DFT results

## Cu2O(100) with 5.6 bridging OH per nm² (a model of copper's native oxide), carrying the product of Ru(cymene)(chd) → C16H21Ru* + H* (by C-H scission, and then H2O leaves to the gas, taking the surface's OH with it), reaction Ru(cymene)(C6H7)* + H2 → Ru(C6H7)(H2)* + cymene (with the co-reactant's H-H bond parted), supercell area of 1.43 nm²
HSE06-D3(BJ)//r2SCAN+rVV10 results
remark: not checked against measurements; a lower path may exist; crowded by its periodic images; from a constrained structure, not a true saddle; the precursor's own reaction is doubtful
activation barrier from the adsorbed state: 1.63 eV

## hydroxylated monoclinic HfO2(-111), with 2.3 terminal OH and 2.3 bridging OH per nm², reaction O-H* + HfCp(NMe2)3 → O-Hf(C5H5)(NMe2)2* + HNMe2 (HfCp(NMe2)3 = (cyclopentadienyl)tris(dimethylamido)hafnium), 1.31 nm² cell
ωB97M-V//r2SCAN+rVV10 results
remark: r2SCAN+rVV10 missed its lab check on barriers; a lower path may exist
activation barrier from the adsorbed state: 0.38 eV
TS energy relative to separated reactants: -1.26 eV

## clean Cu(111) surface, reaction Mo(C6H6)2 → Mo(C6H6)* + C6H6*, supercell area of 0.88 nm²
rev-vdW-DF2//r2SCAN+rVV10 results
remark: r2SCAN+rVV10 missed its lab check on barriers; a lower path may exist; crowded by its periodic images
activation barrier from the adsorbed state: 1.83 eV

## clean Co(0001) surface, reaction HfCpCl3 → HfCl3* + C5H5* (HfCpCl3 = trichloro(cyclopentadienyl)hafnium), supercell area of 0.84 nm²
optB88-vdW//r2SCAN+rVV10 results
remark: r2SCAN+rVV10 missed its lab check on barriers; from a constrained structure, not a true saddle
activation barrier from the adsorbed state: 0.71 eV
TS energy relative to separated reactants: -1.00 eV

## clean TiN(100), reaction C2H5S* + H2 → EtSH + H* at a full inhibitor layer of ethanethiol (bound by EtSH → C2H5S* + ½ H2; 5.0 per nm²), supercell area of 1.78 nm²
RPBE//r2SCAN+rVV10 results
remark: r2SCAN+rVV10 missed its lab check on layers' densities and losses; from a constrained structure, not a true saddle
activation barrier from the adsorbed state: 0.70 eV
TS energy relative to separated reactants: 1.10 eV

## clean TiC(100), reaction Ru(EtCp)2 → C14H17Ru* + H* (by C-H scission; Ru(EtCp)2 = bis(ethylcyclopentadienyl)ruthenium), supercell area of 1.21 nm²
RPBE//r2SCAN+rVV10 results
remark: r2SCAN+rVV10 missed its lab check on barriers; crowded by its periodic images
activation barrier from the adsorbed state: 1.50 eV
TS energy relative to separated reactants: 2.01 eV

## Si(100)-2×1 fully covered by H–Si–Si–NH2 dimers with the same orientation along the row, reaction N-H* + Hf(MeCp)2Me(OMe) → N-Hf(MeCp)2Me* + MeOH (Hf(MeCp)2Me(OMe) = methoxo(methyl)bis(methylcyclopentadienyl)hafnium), supercell area of 1.18 nm²
HSE06-D3(BJ)//r2SCAN+rVV10 results
remark: r2SCAN+rVV10 missed its lab check on barriers; a lower path may exist; crowded by its periodic images
activation barrier from the adsorbed state: 1.11 eV

## a-Si3N4 with 4.3 F/nm² and 4.3 NH/nm², reaction N-H* + Mo(PhEt)2 → N-Mo(PhEt)(PhEt·H)* (Mo(PhEt)2 = bis(ethylbenzene)molybdenum), supercell area of 1.16 nm²
r2SCAN+rVV10 results
remark: this method missed its lab check on barriers; a lower path may exist; crowded by its periodic images; its edge-sharing tetrahedra may be unusually reactive; one patch of a glass that a learned potential made; the slab has a lower form
activation barrier from the adsorbed state: 2.09 eV

## bare cubic TaN(100), distorted, reaction Ru(EtCp)2 → C14H17Ru* + H* (by C-H scission, on the surface's metal atoms; Ru(EtCp)2 = bis(ethylcyclopentadienyl)ruthenium), 1.54 nm² cell
optB88-vdW//r2SCAN+rVV10 results
remark: r2SCAN+rVV10 missed its lab check on barriers; a higher saddle may lie on the way; a structure isn't fully relaxed; its electronic state is in doubt; the ideal slab's distortion is peculiar to this cell
activation barrier from the adsorbed state: 1.01 eV
TS energy relative to separated reactants: -0.08 eV

## bare Pt(111), reaction Ru(EtCp)(NC4H4) → Ru(NC4H4)* + EtCp* (Ru(EtCp)(NC4H4) = (ethylcyclopentadienyl)(pyrrolyl)ruthenium), 1.07 nm² cell
RPBE//r2SCAN+rVV10 results
remark: r2SCAN+rVV10 missed its lab check on barriers; a lower, reacted state exists; crowded by its periodic images; its electronic state is in doubt
activation barrier from the adsorbed state: 1.59 eV

## clean Mo(110) surface, reaction [C6H6N]* + MoF6 → F* + [C6H6N]MoF5* at a full inhibitor layer of aniline (bound by aniline → C6H6N* + ½ H2; 2.6 per nm²), supercell area of 1.54 nm²
rev-vdW-DF2//r2SCAN+rVV10 results
remark: not checked against measurements; the adsorbed precursor is ionized, so this holds only at about one per cell
activation barrier from the adsorbed state: 0.87 eV

## a-TiO2 (4.1 OH/nm²) bearing O-MoH(C5H5)2* formed by O-H* + Cp2MoH2 → O-MoH(C5H5)2* + H2, reaction MoH(C5H5)2* + H2 → MoH2(C5H5)* + CpH, supercell area of 1.46 nm²
rev-vdW-DF2//r2SCAN+rVV10 results
remark: not checked against measurements; a lower path may exist; one patch of a glass that a learned potential made; the adsorbed and transition states count from slightly different forms of the surface; the reference surface relaxed to a lower form; the surface rearranged as it relaxed
activation barrier from the adsorbed state: 1.64 eV

## clean Ru(0001) surface, reaction C3H7O* + H2O → iPrOH + OH* at a full inhibitor layer of isopropanol (bound by iPrOH → C3H7O* + ½ H2; 3.8 per nm²), supercell area of 1.57 nm²
r2SCAN+rVV10 results
remark: this method missed its lab check on layers' densities and losses; a lower path may exist; a structure isn't fully relaxed; includes a rearrangement of the surface
activation barrier from the adsorbed state: 0.61 eV

## (101)-oriented α-cristobalite SiO2 capped with 4.9 NH2 per nm² of surface, reaction Mo(CO)6 → Mo(CO)5* + CO, supercell area of 1.63 nm²
r2SCAN+rVV10 results
remark: this method missed its lab check on barriers; the slab has a lower form; the surface is metastable, as it has a lower form
activation barrier from the adsorbed state: 1.11 eV
TS energy relative to separated reactants: 0.59 eV

## clean Ta(110) surface, reaction Ru(tmm)(CO)3 → C7H5O3Ru* + H* (by C-H scission; Ru(tmm)(CO)3 = tricarbonyl(trimethylenemethane)ruthenium), supercell area of 1.23 nm²
RPBE//r2SCAN+rVV10 results
remark: r2SCAN+rVV10 missed its lab check on barriers; the adsorbed molecule has a nearly broken bond
activation barrier from the adsorbed state: 0.64 eV

## w-CoO(0001) with a bridging OH density of 5.7 × 10¹⁴ cm⁻² (Co native oxide model), reaction C6H11* + H2O → C6H12O + H* at a full inhibitor layer of 3-hexyne (bound by hexyne + H* → C6H11*; 2.8 per nm²), supercell area of 1.40 nm²
optB88-vdW//r2SCAN+rVV10 results
remark: r2SCAN+rVV10 missed its lab check on layers' densities and losses; a higher saddle may lie on the way; a lower path may exist; includes a rearrangement of the surface; this method nearly closes the oxide's gap
activation barrier from the adsorbed state: 2.04 eV